Compound	Case	Functional	Remark	Result
cubic BN (F-43m) containing 5.3×10²¹ cm⁻³ substitutional C on B sites (6.25% site fraction)	ordered neutral dopants, r2SCAN lattice parameters of the pristine host, site symmetry 3m, spin-orbit coupling neglected	TASK on r2SCAN geometries	not checked against measurements; the valence band edge is ill-defined	calculated majority-spin in-gap impurity band centroid above the valence band edge 3.62 eV; calculated energy of the in-gap impurity band bottom in the majority-spin channel with respect to the valence band edge 3.02 eV; calculated E_top − E_VBM of the majority-spin in-gap impurity band 3.82 eV; occupation of the spin-up (majority) impurity band in the bandgap 100 %; weight of the majority-spin in-gap impurity states on the C site 46 %; fraction of the majority-spin in-gap impurity band localized on the nearest neighbors of C 32 %
GaAlAs2 (P-4m2) with a substitutional O concentration of 6.8×10²⁰/cm³ (3.12% of As lattice sites)	chemically ordered alloy, supercell of neutral dopants, lattice constants from undoped r2SCAN, m dopant site, SOC not included	TASK on r2SCAN geometries	not checked against measurements; another form is close in energy, and other methods may prefer it	calculated majority-spin in-gap impurity band centroid above the valence band edge 0.97 eV; calculated energy of the in-gap impurity band bottom in the majority-spin channel with respect to the valence band edge 0.76 eV; calculated E_top − E_VBM of the majority-spin in-gap impurity band 1.03 eV; occupation of the spin-up (majority) impurity band in the bandgap 100 %; weight of the majority-spin in-gap impurity states on the O site 8 %; fraction of the majority-spin in-gap impurity band localized on the nearest neighbors of O 43 %
InAs:Ti (F-43m, N_Ti = 5.6×10²⁰ cm⁻³, 3.12% of In sites)	supercell with periodic neutral dopants, lattice constants from r2SCAN+rVV10 for the undoped host, -42m site, no spin-orbit	LAK on r2SCAN geometries	not checked against measurements; another form is close in energy, and other methods may prefer it	calculated majority-spin in-gap impurity band centroid above the valence band edge 0.49 eV; calculated energy of the in-gap impurity band bottom in the majority-spin channel with respect to the valence band edge 0.47 eV; calculated E_top − E_VBM of the majority-spin in-gap impurity band 0.54 eV; occupation of the spin-up (majority) impurity band in the bandgap 100 %; weight of the majority-spin in-gap impurity states on the Ti site 77 %; fraction of the majority-spin in-gap impurity band localized on the nearest neighbors of Ti 4 %